With r²SCAN, we obtain for Ba2PtAg (P21/m) a ΔH<sub>f</sub> of -0.58 eV/atom.
With GGA-PBE, we obtain for Ca<sub>2</sub>Au<sub>3</sub> (Cmcm, #63) a ΔH<sub>f</sub> of -0.74 eV/atom.
With r2SCAN+rVV10, we obtain for MgIn2S4 (Fd-3m) a ΔH<sub>f</sub> of -1.05 eV/atom.
With r2SCAN+U, we obtain for rutile CrO2 (P42/mnm) a ΔH<sub>f</sub> of -2.08 eV/atom. Experiment gives it a formation enthalpy of -582.8 kJ/mol, or -2.013 eV/atom (298 K).
With GGA-PBE, we obtain for ordered PtCd<sub>0.5</sub>Zn<sub>0.5</sub> (P4/mmm, #123) a ΔH<sub>f</sub> of -0.45 eV/atom.
With r²SCAN, we obtain for Lu2MgNiCd (Cmcm) a ΔH<sub>f</sub> of -0.27 eV/atom.
With r²SCAN, we obtain for LaThCu4 (P6/mmm) a ΔH<sub>f</sub> of -0.19 eV/atom.
With r²SCAN, we obtain for Hf2Pd (I4/mmm) a ΔH<sub>f</sub> of -0.52 eV/atom.
With r²SCAN, we obtain for Pt<sub>3</sub>Si (I4/mcm, #140) a ΔH<sub>f</sub> of -0.49 eV/atom. Experiment gives Pt3Si (phase not stated) a formation enthalpy of -210.9 kJ/mol.
With r²SCAN, we obtain for Hf<sub>3</sub>Cu<sub>3</sub>Sn<sub>3</sub>Sb (R3c, #161) a ΔH<sub>f</sub> of -0.22 eV/atom.
With r2SCAN+rVV10, we obtain for Hg<sub>3</sub>MoO<sub>6</sub> (C2, #5) a ΔH<sub>f</sub> of -1.07 eV/atom.
Calculations on ErScIr2Ga4 (Amm2) with r²SCAN yield a ΔH<sub>f</sub> of -0.81 eV/atom.
With r²SCAN, we obtain for Zr2HgBi2N (P-3m1) a ΔH<sub>f</sub> of -0.76 eV/atom.
With r2SCAN+rVV10, we obtain for chalcopyrite CuAlS<sub>2</sub> a ΔH<sub>f</sub> of -0.97 eV/atom.
Calculations on La<sub>3</sub>ThPO<sub>5</sub> (P3m1, #156) with r²SCAN yield a ΔH<sub>f</sub> of -3.41 eV/atom.
Calculations on rhombohedral ZnIn<sub>2</sub>S<sub>4</sub> with r2SCAN+rVV10 yield a ΔH<sub>f</sub> of -0.76 eV/atom.
Calculations on LuMg2 (I4/mmm) with r²SCAN yield a ΔH<sub>f</sub> of -0.03 eV/atom.
With r2SCAN+rVV10, we obtain for Cu<sub>2</sub>BeSiS<sub>4</sub> (Pnma, #62) a ΔH<sub>f</sub> of -0.70 eV/atom.
With r2SCAN+rVV10, we obtain for K<sub>4</sub>BeP<sub>2</sub> (R-3m, #166) a ΔH<sub>f</sub> of -0.51 eV/atom.
With r2SCAN+rVV10, we obtain for PbSnS<sub>2</sub> (Pmc2<sub>1</sub>, #26) a ΔH<sub>f</sub> of -0.60 eV/atom.
With GGA-PBEsol, we obtain for AcBeSi (I41md) a ΔH<sub>f</sub> of -0.40 eV/atom.
With r2SCAN+rVV10, we obtain for defect chalcopyrite ZnAl<sub>2</sub>Se<sub>4</sub> a ΔH<sub>f</sub> of -0.98 eV/atom.
With r²SCAN, we obtain for L1₁-ordered PtCu a ΔH<sub>f</sub> of -0.18 eV/atom.
Calculations on ZrCuAu<sub>2</sub> (Fm-3m, #225) with r²SCAN yield a ΔH<sub>f</sub> of -0.39 eV/atom.